Computed values

Within DFT (PBEsol), tetragonal LaPdSi [I4_1md] is found to have a single-crystal elastic constant C33 of 165.7 GPa, a single-crystal elastic constant C44 of 27.00 GPa, a Poisson's ratio from the Hill-averaged bulk and shear moduli of 0.364, an isotropic aggregate V_P of 4.551 km s⁻¹, a S-wave velocity of the polycrystalline material of 2.106 km s⁻¹ and a Debye temperature (elastic) of 253.3 K. Within DFT-LDA, Rb2K4SbBi [P-6m2] is found to have a single-crystal elastic constant C33 of 32.65 GPa, a single-crystal elastic constant C44 of 3.94 GPa and a Poisson's ratio from the Hill-averaged bulk and shear moduli of 0.314. tetragonal ZrRhAl5 [P4/mmm] was studied in DFT (PBEsol), where its single-crystal elastic constant C33 equals 241.5 GPa, its single-crystal elastic constant C44 equals 74.07 GPa and its Poisson's ratio from the Hill-averaged bulk and shear moduli equals 0.241. Within DFT (PBEsol), Pt4Pd5Ge4 [I4/m] is found to have a single-crystal elastic constant C33 of 271.0 GPa, a single-crystal elastic constant C44 of 60.92 GPa, a Poisson's ratio from the Hill-averaged bulk and shear moduli of 0.381, an isotropic aggregate V_P of 4.265 km s⁻¹, a S-wave velocity of the polycrystalline material of 1.868 km s⁻¹ and a Debye temperature (elastic) of 254.9 K. Within DFT (PBEsol), Hf5TiRh4 [P4/mmm] is found to have a single-crystal elastic constant C33 of 241.1 GPa, a single-crystal elastic constant C44 of 61.79 GPa, a Poisson's ratio from the Hill-averaged bulk and shear moduli of 0.359, an isotropic aggregate V_P of 4.327 km s⁻¹, a S-wave velocity of the polycrystalline material of 2.029 km s⁻¹ and a Debye temperature (elastic) of 263.3 K. Within DFT (PBEsol), tetragonal CaScPt2Al [I-4m2] is found to have a single-crystal elastic constant C33 of 182.1 GPa, a single-crystal elastic constant C44 of 21.92 GPa, a Poisson's ratio from the Hill-averaged bulk and shear moduli of 0.381, an isotropic aggregate V_P of 4.087 km s⁻¹, a S-wave velocity of the polycrystalline material of 1.790 km s⁻¹ and a Debye temperature (elastic) of 221.6 K. tetragonal NaAg2PS4 [I-42m] was studied in r2SCAN meta-GGA, where its single-crystal elastic constant C33 equals 43.71 GPa, its single-crystal elastic constant C44 equals 18.14 GPa, its highest phonon frequency at q = 0 for the cell used in the calculation equals 515.6 cm-1, its Poisson's ratio from the Hill-averaged bulk and shear moduli equals 0.389, its isotropic aggregate V_P equals 4.023 km s⁻¹ and its S-wave velocity of the polycrystalline material equals 1.715 km s⁻¹. Ta4Nb2VC7 [R3m] was studied in DFT (PBEsol), where its single-crystal elastic constant C33 equals 566.1 GPa, its single-crystal elastic constant C44 equals 261.7 GPa and its Poisson's ratio from the Hill-averaged bulk and shear moduli equals 0.226.